Simulation summary

## 4H-Ag, (0001)-plane biaxial strain: -4.5%
DFT-PBEsol results
remark: doubtful
E(ε) − E(0): 61.43 meV atom⁻¹

## ordered Mg₀.₅Cd₀.₅Se [P4̄m2, No. 115]
PBEsol+D3 results
calculated E_g^dir: 1.417 eV